Calculations on Al substituting for Ga (site 1 of 3) in Cu4InGa3O8 (space group P2/m) (1 in 6) with GGA-PBEsol yield a substitution energy E$_{sub}$ of -2.69 eV.
With PW91, we obtain for a Sn-on-Ge substitution (Sn$_\text{Ge}$) (next to 4 Ge) in ordered Si$_{0.5}$Ge$_{0.5}$ (space group R$\bar{3}$m) (on 1 of 16 sublattice sites) (remark: doubtful: it includes the strain energy of another functional's geometry) a substitution energy E$_{sub}$ of 0.46 eV.
With GGA-PBE, we obtain for a B-on-C substitution (B$_\text{C}$) (next to 4 V and 2 Zr) in VZrC$_2$ (space group P4/mmm) (on 1 of 16 sublattice sites) (remark: doubtful: it includes the strain energy of another functional's geometry) a substitution energy E$_{sub}$ of -0.07 eV.
Calculations on Al substituting for Si (site 2 of 2) in Ge3Si3N8 (space group C2) (1 in 6) with LDA (remark: doubtful: it includes the strain energy of another functional's geometry) yield a substitution energy E$_{sub}$ of 0.98 eV.
With GGA-PBEsol, we obtain for a Pb-on-Sb substitution (Pb$_\text{Sb}$) in SbFeO$_3$ (space group R3c) (on 1 of 6 sublattice sites) a substitution energy E$_{sub}$ of 0.48 eV.
Calculations on an Au-on-Cu substitution (Au$_\text{Cu}$) in ordered Be$_4$CuMg$_{0.5}$Cd$_{0.5}$ (space group P$\bar{4}$m2) (on 1 of 8 sublattice sites) with SevenNet-0 (machine-learned potential) yield a substitution energy E$_{sub}$ of -0.48 eV.
With SevenNet-l3i5+D3(BJ) (machine-learned potential), we obtain for a Si substitutional (Si$_\text{Ge}$) in 2H-germanium (on 1 of 36 sublattice sites) a substitution energy E$_{sub}$ of 0.02 eV.
With BLYP, we obtain for a N-on-O substitution (N$_\text{O}$) (site 1 of 4) in Sn$_2$ZrBa$_3$O$_9$ (space group P4/mmm) (on 1 of 18 sublattice sites) (remark: doubtful: it includes the strain energy of another functional's geometry) a substitution energy E$_{sub}$ of 4.70 eV.
With GGA-PBEsol, we obtain for a Ti-on-Al substitution (Ti$_\text{Al}$) (site 2 of 2) in ordered Al$_{0.4}$Ga$_{0.6}$As (space group Cm) (on 1 of 6 sublattice sites) (remark: doubtful: it includes the strain energy of another functional's geometry) a substitution energy E$_{sub}$ of 0.99 eV.
With LDA, we obtain for a Mg-on-Ga substitution (Mg$_\text{Ga}$) in GaIn$_2$Sb$_2$As (space group Cm) (on 1 of 6 sublattice sites) (remark: doubtful: it includes the strain energy of another functional's geometry) a substitution energy E$_{sub}$ of 0.21 eV.
Calculations on a P-on-S substitution (P$_\text{S}$) in MoTaS$_2$Se$_2$ (space group P$\bar{6}$m2) (on 1 of 8 sublattice sites) with LDA (remark: doubtful: it includes the strain energy of another functional's geometry) yield a substitution energy E$_{sub}$ of 2.15 eV.
Calculations on a P-on-O substitution (P$_\text{O}$) in tetragonal germanium dioxide (on 1 of 16 sublattice sites) with GGA-PBEsol yield a substitution energy E$_{sub}$ of 6.96 eV.